DFT results

Crystal & Symmetry & System & Method & Remark & Vacancy trapping energy of interstitial bromine neglecting zero-point energy (positive when trapping is favorable) [eV] & Br–vacancy binding energy (relative to interstitial Br, positive for attraction, with r2SCAN ZPE correction) [eV] \\
\hline
IrAl & Pm-3m & Br trapped at a vacancy of Al, Br next to 8 Ir and 6 Al & PBEsol on rescaled r2SCAN geometries & not checked against measurements; the real crystal is probably full of vacancies, unlike this ideal one; the small cell strains the interstitial, raising its energy & 5.71 & 5.73 \\